Calculated properties

## gaseous PH(NH2), name: amidohydridophosphorus
binary-encounter-Bethe (BEB) theory on Hartree-Fock orbitals with an ωB97M-V threshold results
remark: not checked against measurements; a structure keeps a stray imaginary mode
total ionisation cross section σ_ion for 8 eV electrons: 0.0989 Å²
total ionisation cross section σ_ion for 10 eV electrons: 0.426 Å²
total ionisation cross section σ_ion for 12 eV electrons: 0.869 Å²
total ionisation cross section σ_ion for 15 eV electrons: 1.78 Å²
total ionisation cross section σ_ion for 20 eV electrons: 3.23 Å²
total ionisation cross section σ_ion for 30 eV electrons: 5.21 Å²

## α-cristobalite SiO2(101) with 4.9 F per nm², Cl atom (bonded to Al; one of 3 alike) of intact adsorbed AlCl3, coverage 0.61 per nm²
r2SCAN ΔSCF on r2SCAN+rVV10 geometries results
remark: not checked against measurements
Cl 2p3/2 binding energy shift relative to Cl bonded to Al in gas-phase AlCl3: -1.29 eV
Cl 2p3/2 BE shift, initial-state part (reference: Cl bonded to Al in gas-phase AlCl3): -0.65 eV
final-state contribution to the Cl 2p3/2 core-level shift relative to Cl bonded to Al in gas-phase AlCl3: -0.64 eV

## MoN (Pnma, #62), interstitial Ti (Ti(i)) diffusion, setting with b shortest and a longest
DFT (r2SCAN) results
Bader charge on Ti at the saddle point: 1.42 e
transition-state titanium magnetic moment: 0.0 μ_B
transition-state relaxation volume: 21.1 Å³
minimum Ti-N distance at the transition state: 1.93 angstrom
minimum Ti-Mo distance at the transition state: 2.36 angstrom

## the reaction CH3CCH3* → CH3CCH2* + H* on W(110)
optB88-vdW//rev-vdW-DF2 results
remark: not checked against measurements
energy of reaction with all species adsorbed separately: -1.15 eV

## rock-salt MgO with 1 Be for Mg in 16 formula units, (001) film at -2% biaxial strain, space group Cm, pseudocubic axes a ≤ b
PBEsol on r2SCAN+rVV10 geometries results
remark: not checked against measurements
average Born effective charge of Mg along the a axis: 1.94 e
average Z*_bb(Mg): 1.94 e
average dynamical effective charge of magnesium in the c direction: 1.97 e
average Born effective charge of Be along the a axis: 2.12 e
average Z*_bb(Be): 2.12 e
average dynamical effective charge of beryllium in the c direction: 2.01 e

## reaction HCl* → Cl* + H* on N-terminated ε-TaN(10-11)
harmonic transition-state theory on r2SCAN+rVV10//rev-vdW-DF2 results
remark: the same calculation in rev-vdW-DF2 missed its lab check on barriers; no saddle, as the path falls straight to the products; a reactant or product has no intact minimum
log10 k_b (s⁻¹ per site, unit coverages) at 300 °C: -10.3

## amorphous In-Ga-Zn oxide (In:Ga:Zn = 2:1:1), 15 O atoms (those within 4 Å of the defect) at an O vacancy holding one H (charge -1; as H on metal; the missing O was bonded to 2 In and 1 Ga; nearest metals In at 1.9 Å, Ga at 2.1 Å, In at 2.3 Å, Zn at 2.7 Å and Zn at 3.2 Å)
DFT (r2SCAN) results
remark: not checked against measurements; a learned potential made the glass; it may ionize in a larger cell; metals trap two of the electrons, and in HSE06 such forms are almost never as stable as charge +1; without the cell's charged background, about 0.2 eV higher per unit of positive charge
mean O 1s binding energy shift in the initial-state approximation, relative to the same atoms without the defect: -0.08 eV

## a single Rh adatom at a B step (with a triangular microfacet), with Ge in every second site of its edge, of Rh(111)
transition-state theory on r2SCAN+rVV10 with PBEsol's prefactor results
remark: this method missed its lab check on barriers; the adatom is metastable, as it's lower once it enters or rearranges the surface; the slab's magnetism may be an artefact; the added element's arrangement is assumed; the prefactor is assumed, and may be tenfold off; only a scale, as the barrier is under 3 kT
interlayer mass-transport rate per path, exchange mechanism, downward, at 25 °C: 2.9e+11 s⁻¹
interlayer mass-transport rate per path, exchange mechanism, downward, at 100 °C: 4.3e+11 s⁻¹
interlayer mass-transport rate per path, exchange mechanism, downward, at 250 °C: 6.8e+11 s⁻¹
interlayer mass-transport rate per path, exchange mechanism, downward, at 400 °C: 8.7e+11 s⁻¹

## a-In–Ga–Zn–O with cation ratio In:Ga:Zn = 3:1:2, O atom (bonded to 1 In and 2 Ga; 2.84 Å from the defect) at interstitial H (charge +1; as a hydroxyl; nearest metals Zn at 2.2 Å, Ga at 2.5 Å, In at 2.6 Å, In at 2.9 Å and In at 2.9 Å)
HSE06 on r2SCAN geometries results
remark: such values missed their lab check; a learned potential made the glass
¹⁷O QCC (C_Q): 5.52 MHz

## cubic BP, Zr at the B position, defect charge +1, Zr in a relaxed off-site position, scattering by free carriers excluded
PBEsol (partly with r2SCAN force constants) + T-matrix and Boltzmann transport results
remark: the same calculation in r2SCAN missed its lab check on dopants that give free carriers; rough, as it's largely extrapolated to long waves; from a small supercell, whose images affect the defect strongly
phonon thermal conductivity at 300 K and a defect density of 1 × 10²¹ cm⁻³: 37.9 W/m-K

## Al (Fm-3m), Mn on Al's site at the intrinsic stacking fault on (111)
DFT (r2SCAN) results
remark: this method missed its lab check; the reference site may not be converged
Δγ per 1% of sites (dilute random solution estimate): 1.5 mJ/m²

## cyclo[CH2CH2CH2CHCH]/NiSi2(111) adsorption system (Si-terminated surface)
r2SCAN+rVV10//rev-vdW-DF2 results
remark: the same calculation in rev-vdW-DF2 missed its lab check on binding energies
harmonic free energy of adsorption at 10 Pa and 200 °C: 0.03 eV
harmonic free energy of adsorption at 10 Pa and 300 °C: 0.31 eV
harmonic free energy of adsorption at 10 Pa and 400 °C: 0.60 eV

## In-adatom-stabilized clean InN(0001)-(2×2) surface, reaction H2(g) → H* + H* (dissociative adsorption; H goes to the In adatom and H to the In rest atom) at an adatom and the nearest rest atom (bare In and bare In), 1.30 nm² simulation cell
r2SCAN+rVV10 results
distance between H and In at the transition state, the shorter of two bonds the reaction forms: 1.90 angstrom
distance between H and In at the transition state, the longer of two bonds the reaction forms: 2.18 angstrom
R(H-H) in the transition-state geometry, bond broken: 1.14 angstrom
lower bound on the imaginary frequency of the transition state: 1098 1/cm

## NbSi2 (P6222, #180), freestanding 0.88 nm thick membrane with (0001) surface orientation, made, thickness of 4 atomic planes
DFT (r2SCAN) results
remark: this method missed its lab check on elements' work functions
WF: 3.99 eV

## amorphous In-Ga-Zn oxide (In:Ga:Zn = 2:2:1), O atom (bonded to 2 In, 1 Ga and 1 Zn; 3.12 Å from the defect) at interstitial H (charge -1; as a hydroxyl; nearest metals Ga at 2.3 Å, In at 2.6 Å, In at 2.7 Å, Ga at 2.7 Å and In at 2.9 Å)
HSE06 on r2SCAN geometries results
remark: such values missed their lab check; a learned potential made the glass; the structure isn't a minimum in HSE06; metals trap two of the electrons, and in HSE06 such forms are almost never as stable as charge +1
¹⁷O QCC (C_Q): -1.52 MHz

## Ta (Im-3m, #229), free-standing [100] nanowire (d = 0.46 nm), 3 atoms/cell
PBEsol on rescaled r2SCAN geometries results
remark: functionals differ widely on its moments
density of states at the Fermi level: 1.36 states/(eV atom)

## a-InGaZnO4 (cooling rate 270 K/ps), Ga atom (bonded to 4 O; 2.47 Å from the defect) at interstitial H (charge -1; as a hydroxyl; nearest metals Ga at 2.5 Å, Ga at 2.6 Å, Zn at 2.6 Å, In at 2.7 Å and Ga at 2.8 Å)
LAK on r2SCAN geometries results
remark: such values missed their lab check; a learned potential made the glass; it may ionize in a larger cell; metals trap two of the electrons, and in HSE06 such forms are almost never as stable as charge +1; includes a lasting rearrangement of the glass
C_Q(⁷¹Ga): -12.8 MHz

## gaseous GaMe(CH2Ph), name: (benzyl)(methyl)gallium
ωB97M-V//ωB97X-D3(BJ) results
remark: not checked against measurements
adiabatic ionisation potential (AIP): 5.78 eV

## the gas-phase reaction SiH2(NEt2)2 + NH3 → SiH(NH2)(NEt2)2 + H2
ωB97M(2)//PBE0-D3(BJ) results
298 K reaction enthalpy: -57.0 kJ/mol

## amorphous In-Ga-Zn oxide (In:Ga:Zn = 1:1:2), In atom (neighbours O at 2.09, 2.15, 2.18, 2.25 and 2.28 Å; nearest metal Zn at 2.80 Å; 2.13 Å from the defect) at an O vacancy (charge +1; the missing O was bonded to 1 In, 1 Ga and 2 Zn; nearest metals Ga at 1.9 Å, Zn at 1.9 Å, In at 2.1 Å, Zn at 2.4 Å and In at 3.3 Å)
LAK on r2SCAN geometries results
remark: a learned potential made the glass; it may ionize in a larger cell; this form is never the stable one in HSE06
s contribution to the local spin moment in the PAW sphere: 0.004 electrons
on-site p spin magnetisation within the PAW radius: 0.010 electrons
n_d↑ − n_d↓ in the atom's PAW sphere: 0.007 electrons

## gas-phase formation of TiCl4 and CH4 from Ti(CH3)Cl3 and HCl by protonolysis
transition-state theory with Eckart tunneling on ωB97M-V//ωB97X-D3(BJ) results
remark: this method missed its lab check on rates
log₁₀ of the rate coefficient in cm³ molecule⁻¹ s⁻¹ at 100 °C in the high-pressure limit: -22.6
log₁₀ of the rate coefficient in cm³ molecule⁻¹ s⁻¹ at 200 °C in the high-pressure limit: -20.7
log₁₀ of the rate coefficient in cm³ molecule⁻¹ s⁻¹ at 300 °C in the high-pressure limit: -19.4
log₁₀ of the rate coefficient in cm³ molecule⁻¹ s⁻¹ at 400 °C in the high-pressure limit: -18.5

## the reaction SiClN(CH3)2* → N(CH3)2* + SiCl* on Si-terminated tetragonal MoSi2(112)
harmonic transition-state theory on optB88-vdW//rev-vdW-DF2 results
remark: the same calculation in rev-vdW-DF2 missed its lab check on barriers
log10 of the forward rate coefficient in s⁻¹ at 200 °C: 11.0
log10 of the forward rate coefficient in s⁻¹ at 300 °C: 11.3
log10 of the forward rate coefficient in s⁻¹ at 400 °C: 11.6

## the gas-phase dissociation InMe(dmae) → InMe + dmae, dmae: 2-dimethylaminoethoxo
PBE0-D3(BJ)//ωB97X-D3(BJ) results
remark: not checked against measurements
D_0: 2.22 eV

## IrCl2⁻ + F dissociation channel of electron attachment to an isolated IrFCl2 molecule
ωB97M-V//ωB97X-D3(BJ) results
remark: not checked against measurements
thermodynamic energy threshold E_thr at 0 K: 0.09 eV